Calculations on an O vacancy defect near the interface of an amorphous Al2O3 film with a β-Ga2O3(-201) substrate (1.1 Å into β-Ga2O3 from interface 1, site bonded to 3 Ga) with HSE (remark: one site in one model; not converged with the cell's size; this method missed its lab check) yield a thermodynamic transition level ε(+2/0) relative to the β-Ga2O3 VBM of 2.38 eV, a transition level below conduction band of β-Ga2O3 (+2/0) of 1.82 eV, an E(+2/0) − E_V, with E_V of amorphous Al2O3 of 1.69 eV and a depth of the (+2/0) defect level below the conduction band edge of amorphous Al2O3 of 3.74 eV.